Simulation summary

compound & system & theory & remark & E_a,rev (from adsorbed products) [eV] \\
\hline
hydroxylated m-HfO₂(1̄11) surface with 2.3 nm⁻² terminal and 2.3 nm⁻² bridging OH & reaction O-H* + SiH(NMe2)3 → O-SiH(NMe2)2* + HNMe2 (first ligand exchange), cell area 1.31 nm² & r2SCAN+rVV10 & this method missed its lab check on barriers; a higher saddle may lie on the way; other bonds change too; the by-product is still bonded & 0.20 \\